Computed values

We ran HISS on oxygen-vacancy–nitrogen complex near the amorphous SiO2/amorphous InGaZnO4 interface (model no. 2) (depth in a-InGaZnO4 = 0.5 Å, relative to interface 2) (remark: one site in one model; shallow levels aren't counted; includes a wider rearrangement of the stack) and found that its stable charge state q at EF = EV (amorphous InGaZnO4) is 3 e and its defect charge state with the Fermi level at the conduction band edge of amorphous InGaZnO4 is -1 e. When oxygen vacancy (V_O) close to the interface between amorphous Al2O3 and amorphous InGaZnO4 (d = 0.2 Å from interface 1 into a-InGaZnO4, first shell 1 Al / 1 Ga / 1 Zn) is calculated with TASK (remark: one site in one model; shallow levels aren't counted; a lower structure may be missing), the stable charge state q at EF = EV (amorphous InGaZnO4) is 2 e and the defect charge state with the Fermi level at the conduction band edge of amorphous InGaZnO4 is 0.00 e.